Calculations on an individual Ge atom on the (0001) surface of Os with transition-state theory on PBEsol with r²SCAN+rVV10's prefactor (remark: the same calculation in r2SCAN+rVV10 missed its lab check on barriers) yield a hopping rate per path in the easiest direction at 25 °C of 1.8e+08 s⁻¹, a hopping rate per path in the easiest direction at 100 °C of 1.2e+09 s⁻¹, a hopping rate per path in the easiest direction at 250 °C of 1.2e+10 s⁻¹ and a hopping rate per path in the easiest direction at 400 °C of 4e+10 s⁻¹. Calculations on an individual C atom on the (100) surface of Rh with transition-state theory on PBEsol with r²SCAN+rVV10's prefactor (remark: the same calculation in r2SCAN+rVV10 missed its lab check on barriers) yield a hopping rate per path in the easiest direction at 25 °C of 4.2e-15 s⁻¹, a hopping rate per path in the easiest direction at 100 °C of 1.2e-09 s⁻¹, a hopping rate per path in the easiest direction at 250 °C of 0.0021 s⁻¹ and a hopping rate per path in the easiest direction at 400 °C of 6.0 s⁻¹. Calculations on a lone Cu adatom on the Pt-alloyed Ta(110) surface, with Pt in 25% of top-layer sites with transition-state theory on RPBE with r²SCAN+rVV10's prefactor (remark: not checked against measurements; the added element's arrangement is assumed) yield a hopping rate per path in the easiest direction at 25 °C of 1.7e+06 s⁻¹, a hopping rate per path in the easiest direction at 100 °C of 3e+07 s⁻¹, a hopping rate per path in the easiest direction at 250 °C of 7.6e+08 s⁻¹ and a hopping rate per path in the easiest direction at 400 °C of 4.6e+09 s⁻¹. With transition-state theory on RPBE with PBEsol's prefactor, we obtain for a single W adatom on Ti(0001) with both in-plane lattice constants reduced by 1.5% (remark: not checked against measurements; functionals disagree on its spin; only a scale, as the barrier is under 3 kT) a hopping rate per path in the easiest direction at 400 °C of 1.4e+11 s⁻¹. Calculations on an isolated Co atom adsorbed on Mo(110) covered by two pseudomorphic Pd overlayers with transition-state theory on PBEsol with r²SCAN+rVV10's prefactor (remark: not checked against measurements; probably depends on the cell's size; the added element's arrangement is assumed) yield a hopping rate per path in the easiest direction at 25 °C of 0.16 s⁻¹, a hopping rate per path in the easiest direction at 100 °C of 76 s⁻¹, a hopping rate per path in the easiest direction at 250 °C of 88000 s⁻¹ and a hopping rate per path in the easiest direction at 400 °C of 4.4e+06 s⁻¹. With transition-state theory on r²SCAN+rVV10, we obtain for an isolated Fe adatom on single-layer hexagonal BN (remark: this method missed its lab check on barriers; only a scale, as the barrier is under 3 kT) a hopping rate per path in the easiest direction at 25 °C of 8.6e+11 s⁻¹, a hopping rate per path in the easiest direction at 100 °C of 9.7e+11 s⁻¹, a hopping rate per path in the easiest direction at 250 °C of 1.1e+12 s⁻¹ and a hopping rate per path in the easiest direction at 400 °C of 1.2e+12 s⁻¹. With transition-state theory on RPBE with r²SCAN+rVV10's prefactor, we obtain for a single Ti adatom on Ir(111) under 3% of biaxial compression (remark: not checked against measurements) a hopping rate per path in the easiest direction at 25 °C of 1.1e+07 s⁻¹, a hopping rate per path in the easiest direction at 100 °C of 1.4e+08 s⁻¹, a hopping rate per path in the easiest direction at 250 °C of 2.5e+09 s⁻¹ and a hopping rate per path in the easiest direction at 400 °C of 1.3e+10 s⁻¹. With transition-state theory on rev-vdW-DF2 with r²SCAN+rVV10's prefactor, we obtain for a lone sodium adatom on monolayer MoS2 (remark: the same calculation in r2SCAN+rVV10 missed its lab check on barriers; only a scale, as the barrier is under 3 kT) a hopping rate per path in the easiest direction at 25 °C of 1.5e+11 s⁻¹, a hopping rate per path in the easiest direction at 100 °C of 2.7e+11 s⁻¹, a hopping rate per path in the easiest direction at 250 °C of 5.1e+11 s⁻¹ and a hopping rate per path in the easiest direction at 400 °C of 7.2e+11 s⁻¹. With transition-state theory on r²SCAN+rVV10 with rev-vdW-DF2's prefactor, we obtain for a single P adatom on bare tetragonal W2N(001), of the β-Mo2N type (remark: this method missed its lab check on barriers; a lower route may have been missed; the slab's magnetism may be an artefact; the surface is metastable, as it has a lower form) a hopping rate per path in the easiest direction at 25 °C of 9.2e-27 s⁻¹, a hopping rate per path in the easiest direction at 100 °C of 6.5e-19 s⁻¹, a hopping rate per path in the easiest direction at 250 °C of 5.7e-10 s⁻¹ and a hopping rate per path in the easiest direction at 400 °C of 5.2e-05 s⁻¹. With transition-state theory on r²SCAN+rVV10 with PBEsol's prefactor, we obtain for an individual Ta atom on the (211) surface of W (remark: this method missed its lab check on barriers; the program warned about an electronic state; the slab's magnetism may be an artefact) a hopping rate per path in the easiest direction at 25 °C of 1.5 s⁻¹, a hopping rate per path in the easiest direction at 100 °C of 410 s⁻¹, a hopping rate per path in the easiest direction at 250 °C of 240000 s⁻¹ and a hopping rate per path in the easiest direction at 400 °C of 8.4e+06 s⁻¹. With transition-state theory on RPBE with r²SCAN+rVV10's prefactor, we obtain for an adsorbed Ru monomer on Au(111) stretched biaxially by 1.5% (remark: not checked against measurements; only a scale, as the barrier is under 3 kT) a hopping rate per path in the easiest direction at 100 °C of 1.7e+11 s⁻¹, a hopping rate per path in the easiest direction at 250 °C of 3.7e+11 s⁻¹ and a hopping rate per path in the easiest direction at 400 °C of 5.7e+11 s⁻¹. Calculations on a single P adatom on Ag(100) with transition-state theory on r²SCAN+rVV10 (remark: this method missed its lab check on barriers) yield a hopping rate per path in the easiest direction at 25 °C of 1.1e-05 s⁻¹, a hopping rate per path in the easiest direction at 100 °C of 0.038 s⁻¹, a hopping rate per path in the easiest direction at 250 °C of 420 s⁻¹ and a hopping rate per path in the easiest direction at 400 °C of 73000 s⁻¹. With transition-state theory on RPBE with PBEsol's prefactor, we obtain for an individual Sn atom on the (0001) surface of Hf (remark: the same calculation in r2SCAN+rVV10 missed its lab check on barriers; the slab's magnetism may be an artefact) a hopping rate per path in the easiest direction at 25 °C of 3.2e+09 s⁻¹, a hopping rate per path in the easiest direction at 100 °C of 1.1e+10 s⁻¹ and a hopping rate per path in the easiest direction at 250 °C of 4.8e+10 s⁻¹. With transition-state theory on PBEsol, we obtain for a single Ag adatom on Ru(10-10) (remark: the same calculation in r2SCAN+rVV10 missed its lab check on barriers; only a scale, as the barrier is under 3 kT) a hopping rate per path in the easiest direction at 400 °C of 2.1e+11 s⁻¹. With transition-state theory on RPBE with r²SCAN+rVV10's prefactor, we obtain for a single W adatom on Cu(111) with Al in a quarter of its top layer (remark: not checked against measurements; functionals disagree on its spin; the added element's arrangement is assumed; only a scale, as the barrier is under 3 kT) a hopping rate per path in the easiest direction at 250 °C of 9.8e+10 s⁻¹ and a hopping rate per path in the easiest direction at 400 °C of 1.7e+11 s⁻¹. With transition-state theory on PBEsol with r²SCAN+rVV10's prefactor, we obtain for an individual O atom on the (0001) surface of Mg (remark: the same calculation in r2SCAN+rVV10 missed its lab check on barriers) a hopping rate per path in the easiest direction at 25 °C of 0.66 s⁻¹, a hopping rate per path in the easiest direction at 100 °C of 320 s⁻¹, a hopping rate per path in the easiest direction at 250 °C of 360000 s⁻¹ and a hopping rate per path in the easiest direction at 400 °C of 1.8e+07 s⁻¹. Calculations on a single Cu adatom on Pt(111) under 3% of biaxial tension with transition-state theory on RPBE with PBEsol's prefactor (remark: not checked against measurements) yield a hopping rate per path in the easiest direction at 25 °C of 2.7e+09 s⁻¹, a hopping rate per path in the easiest direction at 100 °C of 1.1e+10 s⁻¹, a hopping rate per path in the easiest direction at 250 °C of 5.3e+10 s⁻¹ and a hopping rate per path in the easiest direction at 400 °C of 1.3e+11 s⁻¹. With transition-state theory on HSE06//r²SCAN+rVV10 with r²SCAN+rVV10's prefactor, we obtain for a single Ge atom adsorbed on monolayer 1T-ZrS2 (remark: the same calculation in r2SCAN+rVV10 missed its lab check on barriers; the program warned about an electronic state; may depend on the cell and k-mesh) a hopping rate per path in the easiest direction at 25 °C of 2600 s⁻¹, a hopping rate per path in the easiest direction at 100 °C of 180000 s⁻¹, a hopping rate per path in the easiest direction at 250 °C of 2.2e+07 s⁻¹ and a hopping rate per path in the easiest direction at 400 °C of 3.1e+08 s⁻¹. With transition-state theory on r²SCAN+rVV10 with rev-vdW-DF2's prefactor, we obtain for an isolated Ga adatom on the bare RuAl(110) surface (remark: this method missed its lab check on barriers; the program warned about an electronic state; the slab's magnetism may be an artefact) a hopping rate per path in the easiest direction at 25 °C of 190 s⁻¹, a hopping rate per path in the easiest direction at 100 °C of 25000 s⁻¹, a hopping rate per path in the easiest direction at 250 °C of 6.7e+06 s⁻¹ and a hopping rate per path in the easiest direction at 400 °C of 1.5e+08 s⁻¹. With transition-state theory on r²SCAN+rVV10, we obtain for a single Ti adatom on Al(111) with both in-plane lattice constants reduced by 1.5% (remark: not checked against measurements; only a scale, as the barrier is under 3 kT) a hopping rate per path in the easiest direction at 250 °C of 1.4e+11 s⁻¹ and a hopping rate per path in the easiest direction at 400 °C of 2.7e+11 s⁻¹. With transition-state theory on r²SCAN+rVV10, we obtain for a single Ni adatom on monolayer 1T-PtSe2 (remark: this method missed its lab check on barriers) a hopping rate per path in the easiest direction at 25 °C of 370000 s⁻¹, a hopping rate per path in the easiest direction at 100 °C of 1e+07 s⁻¹, a hopping rate per path in the easiest direction at 250 °C of 4.3e+08 s⁻¹ and a hopping rate per path in the easiest direction at 400 °C of 3.5e+09 s⁻¹. Calculations on an adsorbed Ir monomer on Ni(111) stretched biaxially by 1.5% with transition-state theory on RPBE (remark: not checked against measurements; only a scale, as the barrier is under 3 kT) yield a hopping rate per path in the easiest direction at 25 °C of 1.1e+11 s⁻¹, a hopping rate per path in the easiest direction at 100 °C of 2e+11 s⁻¹, a hopping rate per path in the easiest direction at 250 °C of 3.8e+11 s⁻¹ and a hopping rate per path in the easiest direction at 400 °C of 5.5e+11 s⁻¹. Calculations on one Na adatom on a bare (010)-oriented NiSi surface (Pnma cell with its shortest axis along b) with transition-state theory on r²SCAN+rVV10 (remark: this method missed its lab check on barriers; the thin slab distorts; the surface is metastable, as it has a lower form) yield a hopping rate per path in the easiest direction at 25 °C of 5.6e+08 s⁻¹, a hopping rate per path in the easiest direction at 100 °C of 3e+09 s⁻¹, a hopping rate per path in the easiest direction at 250 °C of 2e+10 s⁻¹ and a hopping rate per path in the easiest direction at 400 °C of 5.7e+10 s⁻¹. Calculations on a lone ruthenium adatom on monolayer MoTe2 with transition-state theory on HSE06//r²SCAN+rVV10 with r²SCAN+rVV10's prefactor (remark: the same calculation in r2SCAN+rVV10 missed its lab check on barriers; the adatom is metastable, as it's lower once it enters or rearranges the surface; the program warned about an electronic state) yield a hopping rate per path in the easiest direction at 25 °C of 0.22 s⁻¹, a hopping rate per path in the easiest direction at 100 °C of 110 s⁻¹, a hopping rate per path in the easiest direction at 250 °C of 140000 s⁻¹ and a hopping rate per path in the easiest direction at 400 °C of 7e+06 s⁻¹. Calculations on a single Sb atom adsorbed on monolayer 1T-SnS2 with transition-state theory on rev-vdW-DF2 with r²SCAN+rVV10's prefactor (remark: the same calculation in r2SCAN+rVV10 missed its lab check on barriers) yield a hopping rate per path in the easiest direction at 25 °C of 4e+09 s⁻¹, a hopping rate per path in the easiest direction at 100 °C of 1.9e+10 s⁻¹, a hopping rate per path in the easiest direction at 250 °C of 1.1e+11 s⁻¹ and a hopping rate per path in the easiest direction at 400 °C of 3e+11 s⁻¹. With transition-state theory on rev-vdW-DF2 with r²SCAN+rVV10's prefactor, we obtain for a single Mo atom adsorbed on monolayer 1T-HfSe2 (remark: the same calculation in r2SCAN+rVV10 missed its lab check on barriers) a hopping rate per path in the easiest direction at 25 °C of 0.00013 s⁻¹, a hopping rate per path in the easiest direction at 100 °C of 0.29 s⁻¹, a hopping rate per path in the easiest direction at 250 °C of 1900 s⁻¹ and a hopping rate per path in the easiest direction at 400 °C of 250000 s⁻¹. Calculations on an isolated Mn adatom on the bare MgO(100) surface with transition-state theory on PBEsol with r²SCAN+rVV10's prefactor (remark: the same calculation in r2SCAN+rVV10 missed its lab check on barriers) yield a hopping rate per path in the easiest direction at 25 °C of 4300 s⁻¹, a hopping rate per path in the easiest direction at 100 °C of 250000 s⁻¹, a hopping rate per path in the easiest direction at 250 °C of 2.5e+07 s⁻¹ and a hopping rate per path in the easiest direction at 400 °C of 3.2e+08 s⁻¹. Calculations on a lone chromium adatom on monolayer WS2 with transition-state theory on rev-vdW-DF2 with r²SCAN+rVV10's prefactor (remark: the same calculation in r2SCAN+rVV10 missed its lab check on barriers; a closer site of lower spin may have been missed) yield a hopping rate per path in the easiest direction at 25 °C of 1.9e+09 s⁻¹, a hopping rate per path in the easiest direction at 100 °C of 9e+09 s⁻¹, a hopping rate per path in the easiest direction at 250 °C of 5.2e+10 s⁻¹ and a hopping rate per path in the easiest direction at 400 °C of 1.4e+11 s⁻¹. Calculations on one Ga atom adsorbed on θ-TaN(0001) with NH occupying every site of the next N layer with transition-state theory on RPBE with rev-vdW-DF2's prefactor (remark: the same calculation in r2SCAN+rVV10 missed its lab check on barriers; an idealized termination; only a scale, as the barrier is under 3 kT) yield a hopping rate per path in the easiest direction at 250 °C of 2.5e+11 s⁻¹ and a hopping rate per path in the easiest direction at 400 °C of 4.3e+11 s⁻¹. With transition-state theory on PBEsol with r²SCAN+rVV10's prefactor, we obtain for a single Hf atom adsorbed on monolayer 1T-HfS2 (remark: the same calculation in r2SCAN+rVV10 missed its lab check on barriers) a hopping rate per path in the easiest direction at 25 °C of 0.0037 s⁻¹, a hopping rate per path in the easiest direction at 100 °C of 3.8 s⁻¹, a hopping rate per path in the easiest direction at 250 °C of 10000 s⁻¹ and a hopping rate per path in the easiest direction at 400 °C of 840000 s⁻¹. With transition-state theory on RPBE with PBEsol's prefactor, we obtain for an individual Cr atom on the (111) surface of Pd (remark: the same calculation in r2SCAN+rVV10 missed its lab check on barriers; the slab's magnetism may be an artefact; only a scale, as the barrier is under 3 kT) a hopping rate per path in the easiest direction at 25 °C of 1.4e+11 s⁻¹, a hopping rate per path in the easiest direction at 100 °C of 2.5e+11 s⁻¹, a hopping rate per path in the easiest direction at 250 °C of 4.7e+11 s⁻¹ and a hopping rate per path in the easiest direction at 400 °C of 6.7e+11 s⁻¹. Calculations on a single O adatom on bare CoSi2(111), ending in a Si-Co-Si trilayer with transition-state theory on r²SCAN+rVV10 (remark: this method missed its lab check on barriers) yield a hopping rate per path in the easiest direction at 25 °C of 8100 s⁻¹, a hopping rate per path in the easiest direction at 100 °C of 550000 s⁻¹, a hopping rate per path in the easiest direction at 250 °C of 6.8e+07 s⁻¹ and a hopping rate per path in the easiest direction at 400 °C of 9.8e+08 s⁻¹.